Calculated properties

pristine ruthenium (0001) substrate, surface Ru atom (bonded to H and 9 Ru, and to C of the adsorbate; level with the adsorbate-free surface's top heavy atom; one of 3 alike) beside reacted (benzene)(1,3-cyclohexadiene)ruthenium (split into C12H13Ru (on Ru) and H (on Ru)), coverage 0.99 per nm²; PBEsol ΔSCF on r2SCAN+rVV10 geometries (remark: its lab check passed, but had no case like this; other products may be lower); Ru 3d5/2 binding energy (referenced to the Fermi level, calibrated to one measured line) 279.78 eV; Ru 3d5/2 binding energy shift relative to the substrate peak -0.21 eV